DFT results

one-shot HSE06 on r²SCAN+rVV10 orbitals and geometries predicts that an unsupported (001) nanosheet comprising 6 cationic layers of t-HfO2 (P42/nmc) (indexed on a 3.6 × 3.6 × 5.2 Å cell, with 2 × (O added as a peroxide) on each face per 25 Å² cell) (remark: not checked against measurements; it may have no barrier to the lower form; only metastable; the k-mesh can miss a band edge) has an ionisation energy (face with the higher vacuum level) of 8.67 eV, an ionisation energy (face with the lower vacuum level) of 7.13 eV, an electron affinity (face with the higher vacuum level) of 4.49 eV, an electron affinity (face with the lower vacuum level) of 2.95 eV and a calculated band gap (counting any surface states) of 4.18 eV.
one-shot HSE06 on r²SCAN+rVV10 orbitals and geometries predicts that a free-standing Hf0.5Zr0.5O2 slab (parent phase: polar orthorhombic Pca21, orientation: (100), cation layers: 6) (polar axis c, Hf and Zr in alternate planes, with 1 NH3 taken up on each face per 26 Å² cell) (remark: this method missed its lab check; sensitive to the arrangement of H; the k-mesh can miss a band edge) has an ionisation energy (from the bulk band edge, polarization's positive face) of 7.33 eV and an ionisation energy (from the bulk band edge, polarization's negative face) of 7.57 eV.
r²SCAN+rVV10 predicts that a slab model of the monoclinic ZrO2 (-101) surface (P21/c, free-standing, 8 cation layers) (with 1 HF taken up on each face per 35 Å² cell) (remark: not checked against measurements; sensitive to the arrangement of H; the k-mesh can miss a band edge) has an ionisation energy (mean of both faces) of 7.63 eV, an electron affinity (mean of both faces) of 3.35 eV and a calculated band gap (counting any surface states) of 4.28 eV.